Calculated properties

Rh-Co-Ni compound RhCo5Ni2 (Pmmn), (100) surface plane, 4.0 Å thick film | r2SCAN | DOS within ~0.2 eV of EF: 0.829 states/eV per atom | largest local magnetic moment (spin contribution): 2.030 μB
Ti-Mo compound TiMo3, (010)-oriented film, around 9 Å thick, {110} surface in the parent cubic setting, substitutional Ta on the outermost Ti sites | HSE12s+SOC | DOS within ~0.2 eV of EF: 0.602 states/eV per atom